Relaxed structures from a DFT study of Rh(CH2CHCH2)(CO)2 adsorbed on Si-terminated MnP-type RhSi(011) (axes b < a < c) precovered with 12.6 H per nm²

They can include metastable forms and reference structures, such as a clean host or a free molecule. Learned potentials proposed many of the starting structures, and made any amorphous part.

A slab (C5H25O2Rh49Si48), relaxed in rev-vdW-DF2 with the first 48 atoms held:
129
Lattice="13.2151 0 0 -5.5688 11.9845 0 0 0 25" pbc="T T F"
Si 12.645 1.027 6
Si 5.431 1.414 6
Si 7.949 4.023 6
Si 0.735 4.41 6
Si 3.253 7.019 6
Si 9.255 7.406 6
Si -1.443 10.016 6
Si 4.559 10.403 6
Rh 10.353 0.718 6.726
Rh 1.421 2.201 6.726
Rh 5.657 3.714 6.726
Rh 9.94 5.197 6.726
Rh 0.961 6.71 6.726
Rh 5.244 8.194 6.726
Rh -3.735 9.707 6.726
Rh 0.548 11.19 6.726
Rh 3.475 0.243 6.992
Rh 7.711 1.756 6.992
Rh -1.221 3.239 6.992
Rh 3.015 4.752 6.992
Rh 7.298 6.235 6.992
Rh -1.681 7.748 6.992
Rh 2.602 9.231 6.992
Rh 6.838 10.744 6.992
Si 3.701 2.543 7.718
Si 9.702 2.93 7.718
Si -0.995 5.539 7.718
Si 5.006 5.926 7.718
Si 7.524 8.535 7.718
Si 0.31 8.922 7.718
Si 2.828 11.531 7.718
Si -4.386 11.918 7.718
Si 0.161 2.173 8.795
Si 6.162 2.559 8.795
Si 8.68 5.169 8.795
Si 1.466 5.556 8.795
Si 3.984 8.165 8.795
Si -3.23 8.552 8.795
Si -0.712 11.161 8.795
Si 5.289 11.548 8.795
Rh 6.848 0.35 9.521
Rh 11.084 1.863 9.521
Rh 2.152 3.346 9.521
Rh 6.388 4.859 9.521
Rh -2.544 6.343 9.521
Rh 1.692 7.856 9.521
Rh 5.975 9.339 9.521
Rh -3.004 10.852 9.521
Rh 4.213 1.394 9.772
Rh 8.444 2.936 9.767
Rh -0.468 4.377 9.802
Rh 3.741 5.933 9.775
Rh 8.056 7.387 9.767
Rh -0.954 8.902 9.764
Rh 3.363 10.387 9.765
Rh 7.562 11.917 9.763
Si 9.114 0.737 10.422
Si 5.786 7.063 10.438
Si 8.234 9.717 10.411
Si 1.084 10.059 10.41
Si 1.921 1.086 10.467
Si 4.393 3.732 10.451
Si 10.495 4.047 10.465
Si -0.281 6.69 10.508
Si 5.582 0.273 11.61
Si 11.556 0.732 11.63
Si 0.879 3.362 11.592
Si 6.864 3.701 11.636
Si 9.396 6.28 11.64
Si 4.71 9.28 11.645
Si -2.542 9.626 11.613
Si 2.156 6.694 11.686
Rh 7.553 1.459 12.227
Rh 2.399 9.013 12.24
Rh 6.706 10.48 12.211
Rh -2.307 11.927 12.198
Rh 2.907 4.495 12.255
Rh 7.079 5.981 12.306
Rh -1.831 7.459 12.309
Rh 0.639 1.035 12.434
Rh 4.91 2.454 12.377
Rh 9.11 3.967 12.393
Rh 4.422 6.997 12.394
Rh 8.698 8.446 12.388
Rh -0.282 9.972 12.357
Rh 4.032 11.465 12.376
Rh 11.805 2.951 12.498
Rh 0.183 5.531 12.603
Si -4.29 10.787 13.238
Si 9.697 1.814 13.336
Si 5.091 4.846 13.317
Si -2.162 5.219 13.328
Si 0.421 7.911 13.32
Si 6.471 8.185 13.291
Si 1.777 11.166 13.265
Si 2.857 1.884 13.534
H -1.993 11.575 13.714
H 7.335 1.633 13.787
H 2.617 8.944 13.807
H 6.539 10.7 13.771
H 5.342 2.868 13.86
H 2.599 4.332 13.881
H 7.296 5.937 13.87
H -1.989 7.676 13.866
H -0.272 10.224 13.941
H 4.364 11.711 13.924
H 8.984 4.256 13.959
H 4.387 7.308 13.961
H 8.941 8.532 13.97
Rh 0.944 3.338 14.076
C -0.734 2.191 14.289
C 0.456 5.225 14.658
H -4.159 10.774 14.732
H 1.612 11.288 14.746
H 9.714 1.756 14.824
H 5.241 4.768 14.809
H -2.347 5.34 14.808
H 0.613 7.909 14.792
H 6.284 8.356 14.763
O 12.077 1.45 15.122
C 3.181 1.768 15.419
H 4.248 1.797 15.677
O 0.422 5.787 15.689
H 2.743 0.823 15.783
C 2.404 2.949 15.914
H 2.939 3.896 16.036
C 1.1 2.844 16.347
H 0.654 1.859 16.476
H 0.603 3.679 16.839

A slab (C5H25O2Rh49Si48), relaxed in rev-vdW-DF2 with the first 48 atoms held:
129
Lattice="13.2151 0 0 -5.5688 11.9845 0 0 0 25" pbc="T T F"
Si 12.645 1.027 6
Si 5.431 1.414 6
Si 7.949 4.023 6
Si 0.735 4.41 6
Si 3.253 7.019 6
Si 9.255 7.406 6
Si -1.443 10.016 6
Si 4.559 10.403 6
Rh 10.353 0.718 6.726
Rh 1.421 2.201 6.726
Rh 5.657 3.714 6.726
Rh 9.94 5.197 6.726
Rh 0.961 6.71 6.726
Rh 5.244 8.194 6.726
Rh -3.735 9.707 6.726
Rh 0.548 11.19 6.726
Rh 3.475 0.243 6.992
Rh 7.711 1.756 6.992
Rh -1.221 3.239 6.992
Rh 3.015 4.752 6.992
Rh 7.298 6.235 6.992
Rh -1.681 7.748 6.992
Rh 2.602 9.231 6.992
Rh 6.838 10.744 6.992
Si 3.701 2.543 7.718
Si 9.702 2.93 7.718
Si -0.995 5.539 7.718
Si 5.006 5.926 7.718
Si 7.524 8.535 7.718
Si 0.31 8.922 7.718
Si 2.828 11.531 7.718
Si -4.386 11.918 7.718
Si 0.161 2.173 8.795
Si 6.162 2.559 8.795
Si 8.68 5.169 8.795
Si 1.466 5.556 8.795
Si 3.984 8.165 8.795
Si -3.23 8.552 8.795
Si -0.712 11.161 8.795
Si 5.289 11.548 8.795
Rh 6.848 0.35 9.521
Rh 11.084 1.863 9.521
Rh 2.152 3.346 9.521
Rh 6.388 4.859 9.521
Rh -2.544 6.343 9.521
Rh 1.692 7.856 9.521
Rh 5.975 9.339 9.521
Rh -3.004 10.852 9.521
Rh 4.209 1.373 9.722
Rh 8.045 7.379 9.734
Rh 8.449 2.943 9.775
Rh -0.465 4.388 9.832
Rh 3.739 5.92 9.784
Rh -0.956 8.902 9.79
Rh 3.363 10.385 9.753
Rh 7.565 11.921 9.787
Si 9.124 0.734 10.409
Si 1.934 1.1 10.447
Si 5.772 7.072 10.426
Si 8.233 9.707 10.422
Si 1.091 10.062 10.42
Si 4.388 3.704 10.451
Si 10.502 4.047 10.475
Si -0.293 6.693 10.528
Si 5.591 0.287 11.607
Si 0.866 3.333 11.614
Si 6.881 3.734 11.637
Si 9.439 6.312 11.604
Si 4.724 9.27 11.646
Si -2.517 9.704 11.606
Si 11.55 0.728 11.68
Si 2.173 6.693 11.676
Rh 3.29 0.018 12.182
Rh 7.547 1.484 12.193
Rh 7.131 6.045 12.23
Rh 2.421 9.01 12.244
Rh 4.963 2.514 12.337
Rh 6.707 10.459 12.272
Rh 0.605 1.001 12.405
Rh 9.111 3.994 12.398
Rh 2.901 4.466 12.372
Rh 4.438 6.964 12.412
Rh 8.749 8.503 12.38
Rh -0.265 9.99 12.383
Rh 4.016 11.444 12.357
Rh 11.753 3.015 12.548
Rh -1.805 7.518 12.469
Rh 0.214 5.537 12.615
Si 9.668 1.79 13.301
Si 5.194 4.818 13.28
Si -2.182 5.257 13.336
Si 6.469 8.189 13.272
Si -4.267 10.824 13.268
Si 1.788 11.188 13.262
Si 2.88 2.092 13.377
Si 0.499 7.936 13.351
H -3.112 8.17 13.453
H 7.157 1.698 13.724
H -2.041 11.701 13.717
H 7.385 5.988 13.793
H 2.699 8.959 13.799
H 6.547 10.67 13.831
H 3.096 4.947 13.868
H 4.314 11.553 13.924
H 9.045 4.278 13.971
H 4.457 7.254 13.991
H -1.578 7.728 14.018
H -0.283 10.231 13.967
H 0.776 1.482 14.065
Rh 0.794 3.289 14.127
C -1.142 2.874 14.558
H 5.452 4.611 14.743
C 0.599 5.225 14.65
H -4.036 10.704 14.748
H 1.628 11.323 14.741
H 9.657 1.657 14.779
H -2.347 5.381 14.818
H 0.733 7.915 14.816
H 6.375 8.279 14.763
C 3.261 1.96 15.26
H 4.328 2.132 15.471
H 2.982 0.953 15.61
O 11.504 2.717 15.577
O 0.652 5.791 15.681
C 2.366 3.018 15.828
H 2.786 4.018 15.964
C 1.112 2.747 16.34
H 0.776 1.717 16.468
H 0.557 3.512 16.881

A slab (C5H25O2Rh49Si48), relaxed in rev-vdW-DF2 with the first 48 atoms held:
129
Lattice="13.2151 0 0 -5.5688 11.9845 0 0 0 25" pbc="T T F"
Si 12.645 1.027 6
Si 5.431 1.414 6
Si 7.949 4.023 6
Si 0.735 4.41 6
Si 3.253 7.019 6
Si 9.255 7.406 6
Si -1.443 10.016 6
Si 4.559 10.403 6
Rh 10.353 0.718 6.726
Rh 1.421 2.201 6.726
Rh 5.657 3.714 6.726
Rh 9.94 5.197 6.726
Rh 0.961 6.71 6.726
Rh 5.244 8.194 6.726
Rh -3.735 9.707 6.726
Rh 0.548 11.19 6.726
Rh 3.475 0.243 6.992
Rh 7.711 1.756 6.992
Rh -1.221 3.239 6.992
Rh 3.015 4.752 6.992
Rh 7.298 6.235 6.992
Rh -1.681 7.748 6.992
Rh 2.602 9.231 6.992
Rh 6.838 10.744 6.992
Si 3.701 2.543 7.718
Si 9.702 2.93 7.718
Si -0.995 5.539 7.718
Si 5.006 5.926 7.718
Si 7.524 8.535 7.718
Si 0.31 8.922 7.718
Si 2.828 11.531 7.718
Si -4.386 11.918 7.718
Si 0.161 2.173 8.795
Si 6.162 2.559 8.795
Si 8.68 5.169 8.795
Si 1.466 5.556 8.795
Si 3.984 8.165 8.795
Si -3.23 8.552 8.795
Si -0.712 11.161 8.795
Si 5.289 11.548 8.795
Rh 6.848 0.35 9.521
Rh 11.084 1.863 9.521
Rh 2.152 3.346 9.521
Rh 6.388 4.859 9.521
Rh -2.544 6.343 9.521
Rh 1.692 7.856 9.521
Rh 5.975 9.339 9.521
Rh -3.004 10.852 9.521
Rh 4.222 1.381 9.72
Rh 8.043 7.369 9.722
Rh -0.969 8.892 9.724
Rh 3.338 10.365 9.729
Rh 8.443 2.928 9.772
Rh -0.458 4.401 9.776
Rh 3.746 5.921 9.777
Rh 7.566 11.917 9.78
Si 1.95 1.091 10.413
Si 10.48 4.08 10.424
Si 5.772 7.085 10.417
Si 8.233 9.689 10.45
Si 1.046 10.066 10.426
Si 9.106 0.696 10.459
Si 4.409 3.697 10.453
Si -0.269 6.707 10.459
Si 9.416 6.311 11.634
Si 4.72 9.321 11.641
Si 5.62 0.356 11.651
Si 11.559 0.735 11.685
Si 0.894 3.33 11.663
Si 6.868 3.732 11.669
Si 2.175 6.7 11.674
Si -2.516 9.733 11.655
Rh 3.313 0.054 12.2
Rh -1.412 3.041 12.245
Rh 7.117 6.053 12.208
Rh -1.817 7.515 12.219
Rh 2.409 9.032 12.224
Rh 7.581 1.525 12.284
Rh 2.882 4.481 12.292
Rh -0.236 10.058 12.348
Rh 6.69 10.493 12.281
Rh 0.613 0.999 12.388
Rh 4.929 2.544 12.385
Rh 9.121 3.995 12.382
Rh 4.437 7.001 12.393
Rh 8.757 8.532 12.375
Rh 4.041 11.52 12.395
Rh 0.218 5.516 12.495
Si 2.654 2.188 13.238
Si 0.418 7.899 13.222
Si 6.487 8.216 13.245
Si 1.758 11.222 13.236
Si 9.823 1.856 13.292
Si 5.15 4.852 13.267
Si -2.065 5.217 13.252
Si -4.253 10.845 13.271
H -1.936 11.815 13.748
H 7.25 1.713 13.827
H -1.269 2.903 13.811
H 2.621 4.59 13.841
H 7.339 5.957 13.775
H -2.161 7.764 13.756
H 2.641 8.952 13.79
H 6.373 10.719 13.82
H 4.544 7.346 13.95
H 0.645 1.293 13.957
H 9.108 4.213 13.962
H 0.443 5.6 14.222
H 2.598 2.23 14.737
H 5.391 4.683 14.739
H -2.32 5.333 14.715
H 0.464 8.002 14.709
H 6.426 8.271 14.742
H -4.023 10.672 14.742
H 1.566 11.253 14.726
H 10.034 1.672 14.764
H 3.12 6.466 15.171
H 3.31 4.104 15.922
C 0.029 3.64 16.129
Rh 0.694 5.416 16.127
C 2.745 6.184 16.161
O -0.348 2.563 16.278
C -0.901 6.385 16.469
H 1.803 8.106 16.481
C 2.793 4.829 16.55
O -1.797 7.022 16.808
C 1.944 7.097 16.871
H 2.704 4.56 17.607
H 1.794 6.977 17.948

A slab (H20Rh48Si48), relaxed in rev-vdW-DF2 with the first 48 atoms held:
116
Lattice="13.2151 0 0 -5.5688 11.9845 0 0 0 25" pbc="T T F"
Si 12.645 1.027 6
Si 5.431 1.414 6
Si 7.949 4.023 6
Si 0.735 4.41 6
Si 3.253 7.019 6
Si 9.255 7.406 6
Si -1.443 10.016 6
Si 4.559 10.403 6
Rh 10.353 0.718 6.726
Rh 1.421 2.201 6.726
Rh 5.657 3.714 6.726
Rh 9.94 5.197 6.726
Rh 0.961 6.71 6.726
Rh 5.244 8.194 6.726
Rh -3.735 9.707 6.726
Rh 0.548 11.19 6.726
Rh 3.475 0.243 6.992
Rh 7.711 1.756 6.992
Rh -1.221 3.239 6.992
Rh 3.015 4.752 6.992
Rh 7.298 6.235 6.992
Rh -1.681 7.748 6.992
Rh 2.602 9.231 6.992
Rh 6.838 10.744 6.992
Si 3.701 2.543 7.718
Si 9.702 2.93 7.718
Si -0.995 5.539 7.718
Si 5.006 5.926 7.718
Si 7.524 8.535 7.718
Si 0.31 8.922 7.718
Si 2.828 11.531 7.718
Si -4.386 11.918 7.718
Si 0.161 2.173 8.795
Si 6.162 2.559 8.795
Si 8.68 5.169 8.795
Si 1.466 5.556 8.795
Si 3.984 8.165 8.795
Si -3.23 8.552 8.795
Si -0.712 11.161 8.795
Si 5.289 11.548 8.795
Rh 6.848 0.35 9.521
Rh 11.084 1.863 9.521
Rh 2.152 3.346 9.521
Rh 6.388 4.859 9.521
Rh -2.544 6.343 9.521
Rh 1.692 7.856 9.521
Rh 5.975 9.339 9.521
Rh -3.004 10.852 9.521
Rh 4.211 1.372 9.731
Rh -0.461 4.385 9.701
Rh 8.051 7.377 9.731
Rh 7.55 11.89 9.726
Rh 8.442 2.941 9.774
Rh 3.747 5.925 9.779
Rh -0.954 8.909 9.797
Rh 3.364 10.393 9.763
Si 9.118 0.739 10.431
Si 10.498 4.072 10.42
Si 5.778 7.077 10.415
Si 8.249 9.704 10.42
Si 1.917 1.08 10.45
Si 4.407 3.69 10.454
Si -0.295 6.688 10.48
Si 1.086 10.07 10.451
Si 9.447 6.305 11.636
Si 4.724 9.296 11.645
Si -2.486 9.723 11.644
Si 5.6 0.305 11.662
Si 11.58 0.737 11.684
Si 0.884 3.341 11.685
Si 6.849 3.716 11.674
Si 2.169 6.731 11.678
Rh 11.776 3.074 12.141
Rh 3.294 0.044 12.244
Rh 7.581 1.503 12.247
Rh 7.119 6.038 12.211
Rh 6.73 10.475 12.228
Rh 2.878 4.514 12.266
Rh 2.433 9.032 12.268
Rh 0.637 1.04 12.378
Rh 4.911 2.52 12.386
Rh 9.115 4.015 12.372
Rh 0.216 5.545 12.407
Rh 4.443 6.994 12.393
Rh 8.757 8.504 12.379
Rh -0.252 9.968 12.43
Rh 4.041 11.47 12.384
Rh -1.82 7.475 12.477
Si 2.619 2.232 13.248
Si 6.481 8.197 13.25
Si -4.243 10.841 13.248
Si 9.855 1.869 13.268
Si 5.125 4.84 13.274
Si -2.04 5.105 13.317
Si 0.505 7.84 13.335
Si 1.799 11.202 13.291
H -3.09 8.172 13.45
H 7.298 1.71 13.796
H 2.574 4.702 13.813
H 7.33 5.934 13.78
H 2.676 8.969 13.83
H 6.54 10.662 13.788
H -2.042 11.955 13.806
H 9.216 4.438 13.911
H 4.288 11.667 13.95
H 4.492 7.301 13.963
H -1.61 7.55 14.035
H -0.275 10.173 14.018
H 2.439 2.283 14.737
H 5.354 4.654 14.743
H 6.404 8.299 14.742
H -4.11 10.733 14.739
H 10.033 1.8 14.754
H -2.128 5.17 14.816
H 0.775 7.635 14.794
H 1.633 11.328 14.769
